First-principles data

* interstitial O defect in the near-interface region of an amorphous Al2O3/monolayer MoS2 stack, 0.2 Å into the monolayer MoS2 from interface 1, bonded to 1 S at charge 0, bonded to 1 Al + 1 S at charge -2: HSE06+D3(BJ) (remark: one site in one model; the defect moves or rebonds away from this site) net spin moment (charge state 0) 0.00 μB, length of the O atom's shortest bond, to S (charge state 0) 1.476 Å, intrinsic atomic orbital (IAO) charge of the O atom (charge state 0) -0.84 e